| Compound | Symmetry | Theory | Lowest zone-centre optic mode frequency (negative when imaginary) [1/cm] |
|---|---|---|---|
| LiHfIrGe | F-43m | WC | 163.0 |